Simulation summary

A-type lanthanum sesquioxide / PW91 / calculated energy gap: 3.85 eV [observed: band gap 5.8 eV (hexagonal)]
Ga2Al2SiO8(001) surface (space group C2/m, no. 12), film 7.5 angstroms in thickness / PBEsol (remark: doubtful: it includes the strain energy of another functional's geometry) / specific surface energy: 1.85 J/m2